Calculated properties

[r²SCAN] orthorhombic HfSn2 [Fddd]: interband ε2 (0.5 eV) = 33, interband ε2 (0.75 eV) = 40, interband ε2 (1 eV) = 27, interband ε2 (1.25 eV) = 23, interband ε2 (1.5 eV) = 28, interband ε2 (2 eV) = 23
[r²SCAN] monoclinic TiTa6Ru2 [C2/m]: states at Fermi level with spin-orbit coupling = 0.61 per eV per atom, cohesive energy with spin-orbit coupling = 7.19 eV/atom